First-principles data

crystal	space group	system	functional	mean outward shift of the defect site's first shell of neighbours [Å]	largest shift of a host atom [Å]
Al$_{4}$GaP$_{3}$As$_{2}$	Cm	neutral arsenic vacancy (next to 3 Al and 1 Ga), 30-atom cell	r²SCAN	-0.198	0.445
Sr$_{2}$Au$_{2}$PAs	P$\bar{6}$m2	neutral antisite gold on the arsenic sublattice, 24-atom cell	r²SCAN	0.134	0.134
Hf$_{2}$TiSe$_{3}$Te$_{3}$	P3m1	neutral selenium vacancy (site 3 of 3), 36-atom cell	r2SCAN+D3(BJ)	-0.004	0.033
Pb$_{4}$SnSe$_{2}$Te$_{3}$	Imm2	neutral tellurium vacancy (site 3 of 3), 30-atom cell	HSE	-0.147	0.462
Sr-Mg-Pd compound SrMg$_{9}$Pd$_{3}$	P$\bar{1}$	neutral palladium vacancy (next to 8 Mg and 2 Pd), 26-atom cell	GGA-PBEsol	0.024	0.110
Hf$_{2}$ZrTiO$_{8}$ (hafnium zirconium titanium oxide)	P$\bar{4}$2m	neutral oxygen vacancy (3-fold site), 24-atom cell	r²SCAN	-0.011	0.128
VNi	P4/nmm	neutral Ni-on-V antisite, 32-atom cell	r²SCAN	-0.008	0.046
Ga8Te3SeS4	P1	neutral S-on-Te antisite (site 3 of 3), 32-atom cell	rVV10	-0.093	0.099
Sc$_{4}$TeSe$_{3}$	Pmmm	neutral scandium vacancy (site 3 of 3), 32-atom cell	r²SCAN	-0.025	0.107
PtBiSb	P213	neutral Pt-on-Bi antisite, 24-atom cell	r²SCAN	-0.098	0.327
ZrTiSe$_{3}$Te	P3m1	neutral tellurium vacancy, 54-atom cell	r2SCAN+D3(BJ)	0.289	0.305
BiIn$_{2}$SbTe$_{6}$	Cm	neutral antisite tellurium on the indium sublattice (site 2 of 2), 30-atom cell	r2SCAN+D3(BJ)	0.046	0.129